First-principles data

compound; space group; functional; formation energy [eV atom⁻¹]
BaHfIr6Si4; No. 191; PET-OMat-S (machine-learned potential); -0.59